Computed values

Q: What does transition-state theory on r²SCAN+rVV10 give for the reaction MoO2Cl2 → MoO2Cl* + Cl* at a full inhibitor layer of aniline (bound by aniline → C6H6N* + ½ H2; 1.9 per nm²) on bare ruthenium(0001) (surface cell area 1.57 nm², p = 10 Pa) (remark: not checked against measurements; an upper limit; with estimated vibrations)?
A: The decadic logarithm of the reaction probability per incident molecule at 400 °C is 0.0.

Task: estimate the HSE06 (relaxed in HSE06) result for one N atom replacing one O atom in amorphous In-Zn oxide (In:Zn atomic ratio 1:2) (site-averaged) (remark: a learned potential made the glass; not checked against measurements, and a related check on crystals missed).
Answer: effective electron–electron correlation energy U -0.22 eV

Task: estimate the r²SCAN + T-matrix and Boltzmann transport result for a Pt_C center in 4H-SiC (4H polytype, quasi-cubic C site, charge q = 0, defect density 1 × 10²⁰ cm⁻³) (remark: this method missed its lab check).
Answer: average phonon-defect relaxation rate 1/τ at 2 THz, force-constant change only 0.25 ns⁻¹, average phonon-defect relaxation rate 1/τ at 3 THz, force-constant change only 1.5 ns⁻¹, average phonon-defect relaxation rate 1/τ at 4 THz, force-constant change only 5.8 ns⁻¹, average phonon-defect relaxation rate 1/τ at 6 THz, force-constant change only 67 ns⁻¹, average phonon-defect relaxation rate 1/τ at 8 THz, force-constant change only 160 ns⁻¹ and average phonon-defect relaxation rate 1/τ at 12 THz, force-constant change only 110 ns⁻¹

Task: estimate the rev-vdW-DF2 result for the reaction CHCCHCHCC* → CHCCH* + CHCC* on Si-terminated IrSi(011) (axes b < a < c).
Answer: carbon–carbon distance in the transition structure (bond being broken) 2.35 Å, magnitude of the TS imaginary frequency with the slab atoms held fixed 370 cm⁻¹, net charge on the adsorbate at the saddle point (Bader partitioning) -2.32 e and change in forward activation energy on including zero-point energy -0.13 eV

Q: What does transition-state theory on CCSD(T)//PBE0-D3(BJ) give for the gas-phase reaction Ti(NHEt)(NMe2)3 → TiH(NMe2)3 + HN=CHMe (remark: not checked against measurements; the saddle lies below the separated products)?
A: The log10(k∞/s⁻¹) at 200 °C is -7.2, the log10(k∞/s⁻¹) at 300 °C is -3.7 and the log10(k∞/s⁻¹) at 400 °C is -1.2.

Q: What does ωB97M-V/SMD//B3LYP-D4 give for the first intermediate in the aqueous cleavage of the Si-O bond of Si(OH)2F-OSi(OH)3 (a cluster model of SiO2) by HF with H3PO4 (3 further explicit waters, etchant at 1 mol/L, its parts already together, associative path; at this point: adduct)?
A: The Si(central)–O(leaving) Wiberg index is 0.66, the IAO charge on the central Si atom is 1.96 e and the leaving O atom charge (IAO) is -1.02 e.

Q: What does hybrid DFT (HSE06) give for an O vacancy near the interface of amorphous HfO2 on amorphous InGaZnO4 (1.5 Å into the amorphous HfO2 from interface 2, total charge +1, reaction: H in the O vacancy → the vacancy + H on a nearby anion) (remark: one path at one site in one model; not checked against measurements)?
A: The barrier for the forward reaction is 1.08 eV, the reverse reaction barrier is 0.92 eV and the reaction energy, ΔE is 0.16 eV.

Task: estimate the HSE06 ΔSCF on r²SCAN+rVV10 geometries result for a Si atom (in Cl4Si2; bonded to Cl and Si, and to 2 O of the surface) of the adsorbed product of the step O-H* + O-Si(SiCl3)Cl2* → (O)2Si(SiCl3)Cl* + HCl (earlier: Si2Cl6 binds at O-H and loses Cl as HCl; SiCl3 = trichlorosilyl) on SiO2 (amorphous, 4.1 surface OH per nm²) (adsorbate coverage of 0.69 per nm²) (remark: its lab check passed, but had no case like this; one small patch, and a learned potential made the glass; the surface is metastable, as it has a lower form; the product may have lower forms).
Answer: Si 2p3/2 core-level binding energy (CLBE, from the surface's pre-adsorption vacuum level, aligned to one measured peak) 108.66 eV and binding energy offset of the silicon 2p3/2 photoemission peak from the substrate's own peak -0.26 eV

Task: estimate the DD-r²SCAN result for a V_Ga-Sn_Ga pair in wurtzite GaN (P63mc) (spin state with total moment 1 μB for defect charge -1 and 0 μB for defect charge -2).
Answer: trap level E_t − E_v (−2/−1) 2.21 eV and trap depth E_c − E_t (−2/−1) 1.48 eV

Task: estimate the r²SCAN-D4//ωB97X-D3(BJ) result for the gas-phase ion-pair formation e⁻ + SiF3(dmae) → SiF2(dmae)⁺ + F⁻ + e⁻ (dmae: 2-dimethylaminoethoxo) (remark: not checked against measurements).
Answer: 0 K thermochemical limit for the reaction 8.34 eV

Q: What does scalar-relativistic LDA give for the He–Ge pair (neutral atoms, isolated) (collision: head-on, energy: CM frame, electronic state: lowest found) (remark: not checked against measurements)?
A: The turning-point distance for a collision energy of 1 eV is 1.518 Å, the turning-point distance for a collision energy of 3 eV is 1.290 Å, the turning-point distance for a collision energy of 10 eV is 1.036 Å, the turning-point distance for a collision energy of 30 eV is 0.813 Å, the turning-point distance for a collision energy of 100 eV is 0.577 Å and the turning-point distance for a collision energy of 300 eV is 0.3805 Å.

Q: What does LAK on r²SCAN geometries give for a Zn atom (bonded to 4 O; 3.43 Å from the defect) at an O vacancy holding one H (charge -1; as H on metal; the missing O was bonded to 1 In, 1 Ga and 1 Zn; nearest metals Ga at 1.6 Å, In at 2.2 Å, Zn at 2.9 Å, In at 3.3 Å and In at 3.5 Å) in amorphous In-Ga-Zn oxide (In:Ga:Zn = 5:1:6) (remark: such values missed their lab check; a learned potential made the glass; it may ionize in a larger cell; metals trap two of the electrons, and in HSE06 such forms are almost never as stable as charge +1)?
A: The C_Q(⁶⁷Zn) is 22.4 MHz.

Q: What does r²SCAN-D4/SMD//B3LYP-D4 give for the wet-etch step in which H3PO4 in water breaks the Si-O bond of the SiO2 cluster model SiF3-OSi(OH)F2 (plus 3 explicit H2O, etchant conc. 1 M, proceeding associatively) (remark: this method missed its lab check; the change with temperature is unreliable)?
A: The log10 k (Eyring, per bond, k in s⁻¹, 80 °C, 1 M etchant) is 5.3 and the log10 k (Eyring, per bond, k in s⁻¹, 160 °C, 1 M etchant) is 5.3.

Q: What does PBEsol on r²SCAN geometries give for P substituting for As at the (110) antiphase boundary in InAs (F-43m) (after in-plane rigid-body translation from the ideal configuration, in the 0 charge state) (remark: not checked against measurements)?
A: The ΔE_seg (site adjacent to the fault plane, nearest position, negative = segregation favored) is 0.005 eV and the ΔE_seg (most favorable site near the fault, negative = segregation favored) is -0.014 eV.

Task: estimate the optB88-vdW//rev-vdW-DF2 result for Rh(C2H4)Cp adsorbed on Rh(111) (remark: the same calculation in rev-vdW-DF2 missed its lab check).
Answer: reaction energy of formation from solid rhodium, gaseous CH4 and gaseous H2 6.30 eV

Task: estimate the ωB97M-V/SMD//B3LYP-D4 with 12 explicit outer waters result for [Zn(CH2N5)(OH)(H2O)2] (solvent: water) (tetrahedral, singlet, ligand bound by 1 ring N; ligand, in any protonation state: 5-aminotetrazolate).
Answer: net intrinsic atomic orbital charge of the outer-sphere water molecules -0.10 e